DFT results

C at the (114)[1-10] Σ9 STGB of bcc Mo, interstitial, 2.37 solute atoms per nm² | r²SCAN + Landauer transport (remark: this method missed its lab check on pure metals' clean boundaries) | solute-induced increase in specific grain boundary resistance 0.084 fΩ m² | specific resistance 0.975 fΩ m² | average electron reflection coefficient 54.5 % | area-normalised Landauer conductance, G/A 0.5591 ×10¹⁵ S/m²
Mg substituting for Al at the Σ5 (310)[001] symmetric tilt grain boundary in CsCl-type NiAl, 3.86 solute atoms per nm² | LAK + Landauer transport (remark: the same calculation in r2SCAN missed its lab check on pure metals' clean boundaries; may not be converged) | solute-induced increase in specific grain boundary resistance 0.028 fΩ m² | specific resistance 0.623 fΩ m² | average electron reflection coefficient 38.3 % | area-normalised Landauer conductance, G/A 0.6156 ×10¹⁵ S/m²
S-doped Σ9 (221)[1-10] symmetric tilt grain boundary in fcc Cu, substituting for Cu, 2.61 solute atoms per nm² | PBEsol + Landauer transport (remark: the same calculation in r2SCAN missed its lab check on pure metals' clean boundaries) | solute-induced increase in specific grain boundary resistance 0.239 fΩ m² | specific resistance 0.484 fΩ m² | average electron reflection coefficient 35.6 % | area-normalised Landauer conductance, G/A 0.7345 ×10¹⁵ S/m²
B at the Σ5 (210)[001] symmetric tilt grain boundary in fcc Rh, interstitial, 6.19 solute atoms per nm² | LAK + Landauer transport (remark: the same calculation in r2SCAN missed its lab check on pure metals' clean boundaries; the solute changed the boundary's structure; may not be converged) | solute-induced increase in specific grain boundary resistance 0.078 fΩ m² | specific resistance 0.379 fΩ m² | average electron reflection coefficient 47.4 % | area-normalised Landauer conductance, G/A 1.249 ×10¹⁵ S/m²
O-decorated (11-24)[1-100] symmetric tilt grain boundary in hcp Ru, interstitial, 1.55 solute atoms per nm² | r²SCAN + Landauer transport (remark: this method missed its lab check on pure metals' clean boundaries; may not be converged) | solute-induced increase in specific grain boundary resistance -0.080 fΩ m² | specific resistance 0.662 fΩ m² | average electron reflection coefficient 53.9 % | area-normalised Landauer conductance, G/A 0.8137 ×10¹⁵ S/m²
(101) twin boundary containing interstitial F atoms in TiSi2 (Strukturbericht C54), 1.24 solute atoms per nm², with a the shortest axis and c the longest | PBEsol + Landauer transport (remark: the same calculation in r2SCAN missed its lab check on pure metals' clean boundaries; may not be converged) | solute-induced increase in specific grain boundary resistance 0.144 fΩ m² | specific resistance 1.11 fΩ m² | average electron reflection coefficient 41.7 % | area-normalised Landauer conductance, G/A 0.3747 ×10¹⁵ S/m²
N at the Σ5 (310)[001] symmetric tilt grain boundary in fcc Ir, interstitial, 1.07 solute atoms per nm² | r²SCAN + Landauer transport (remark: this method missed its lab check on pure metals' clean boundaries; may not be converged) | solute-induced increase in specific grain boundary resistance -0.001 fΩ m² | specific resistance 0.788 fΩ m² | average electron reflection coefficient 61.7 % | area-normalised Landauer conductance, G/A 0.7829 ×10¹⁵ S/m²
interstitial O at the asymmetric 104° grain boundary (2 -3 5)/(-1 0 -1) in MnP-type NiSi, site ranked 141 of 156 from the most stable by a learned potential, 0.79 solute atoms per nm² | LAK + Landauer transport (remark: the same calculation in r2SCAN missed its lab check on pure metals' clean boundaries; may depend on the cell's size; may not be converged) | solute-induced increase in specific grain boundary resistance 0.030 fΩ m² | specific resistance 2.04 fΩ m² | mean electron reflection probability for incidence from the (2 -3 5) grain 53.3 % | mean electron reflection probability for incidence from the (-1 0 -1) grain 56.5 % | area-normalised Landauer conductance, G/A 0.2685 ×10¹⁵ S/m²
interstitial C at the Σ11 (113)[1-10] symmetric tilt grain boundary in L12 Al3Sc, 1.81 solute atoms per nm² | PBEsol + Landauer transport (remark: the same calculation in r2SCAN missed its lab check on pure metals' clean boundaries; may not be converged) | solute-induced increase in specific grain boundary resistance 0.23 fΩ m² | specific resistance 1.94 fΩ m² | average electron reflection coefficient 52.8 % | area-normalised Landauer conductance, G/A 0.2715 ×10¹⁵ S/m²
Mg on the Al site at the (101)[010] symmetric tilt grain boundary of θ-CuAl2, 1.08 solute atoms per nm² | PBEsol + Landauer transport (remark: the same calculation in r2SCAN missed its lab check on pure metals' clean boundaries; a lower structure of the clean boundary exists; may not be converged) | solute-induced increase in specific grain boundary resistance 0.020 fΩ m² | specific resistance 0.657 fΩ m² | average electron reflection coefficient 39.9 % | area-normalised Landauer conductance, G/A 0.6077 ×10¹⁵ S/m²
interstitial B at the Σ9 (221)[1-10] symmetric tilt grain boundary in fluorite CoSi2, 0.79 solute atoms per nm² | LAK + Landauer transport (remark: the same calculation in r2SCAN missed its lab check on pure metals' clean boundaries; may not be converged) | solute-induced increase in specific grain boundary resistance -0.15 fΩ m² | specific resistance 1.90 fΩ m² | average electron reflection coefficient 60.5 % | area-normalised Landauer conductance, G/A 0.3185 ×10¹⁵ S/m²
S substituting for Al at the Σ9 (221)[1-10] symmetric tilt grain boundary in CsCl-type RuAl, 3.75 solute atoms per nm² | LAK + Landauer transport (remark: the same calculation in r2SCAN missed its lab check on pure metals' clean boundaries; the solute changed the boundary's structure; may not be converged) | solute-induced increase in specific grain boundary resistance 0.372 fΩ m² | specific resistance 1.27 fΩ m² | average electron reflection coefficient 63.7 % | area-normalised Landauer conductance, G/A 0.5003 ×10¹⁵ S/m²